Computed values

r2SCAN+rVV10 predicts that Hf(NMe2)4 adsorbed on chlorinated rutile TiO2(110), with 2.6 terminal Cl and 2.6 bridging Cl per nm² (intact molecule, surface coverage 0.87 nm^-2) (remark: partly dissociated, with a bond stretched by over 18%; the gap nearly closes, so it's sensitive to the cell and method; at best metastable, as a reacted form is lower in r2SCAN+rVV10) has a shortest bond from adsorbate Hf to surface Cl of 2.65 Å, a shortest bond from adsorbate N to surface Ti of 2.12 Å, a largest change in Hf-N bond length on adsorption of 0.381 Å, a largest change in C-N bond length on adsorption of 0.033 Å and a largest change in C-H bond length on adsorption of -0.011 Å.

r2SCAN+rVV10 predicts that Hf(NMe2)4 adsorbed on Si0.5Ge0.5(100)-(2×1), with one Cl on each dimer atom (coverage 0.82 per nm², intact) (remark: one random arrangement of the alloy; at best metastable, as a reacted form is lower in r2SCAN+rVV10) has a shortest bond from adsorbate Hf to surface Cl of 2.77 Å, a shortest bond from adsorbate N to surface Si of 1.88 Å, a largest change in Hf-N bond length on adsorption of 0.288 Å, a largest change in C-N bond length on adsorption of 0.040 Å and a largest change in C-H bond length on adsorption of -0.015 Å.